DFT results

Compound  System  Method  Remark  Electron affinity χ [eV]
GeSb2S4  atomically thin sheet  MS2  doubtful  4.90
CdSeMoO6  sheet, +1% biaxial strain in its plane  revTPSS  -  5.00
ordered HfSnTe0.5S1.5Se2  atomically thin sheet, strained +2% along both in-plane axes  PBEsol  -  5.70
W3S4Se2  atomically thin sheet, strained -1.2% along both in-plane axes  r²SCAN  doubtful  3.39
Zr3S2Se4  sheet  r²SCAN  doubtful  5.13
HfPtS2Se2  atomically thin sheet  WC  doubtful  4.85
SnSe2  atomically thin sheet  PBEsol  -  5.23
Li3InGa2S6  atomically thin sheet  HSE06  -  4.09
ordered Sn0.5Ge0.5Se0.5Te0.5  atomically thin sheet  rSCAN  doubtful  3.17
HfSSe  sheet  WC  doubtful  4.94
ordered SiAs0.5P0.5  atomically thin sheet, strained -1% along both in-plane axes  HSE06@PBE  doubtful  3.47
BN  atomically thin sheet, strained +3% along both in-plane axes  HSE06  -  1.03
BiSbS3  atomically thin sheet  PBEsol  -  5.40
LiBr  atomically thin sheet  revTPSS  -  1.64
GaSe  sheet, +1% uniaxial strain along a shortest lattice vector, other dimensions held  PBE  -  4.09
PtSe2  atomically thin sheet  HSE06  -  4.20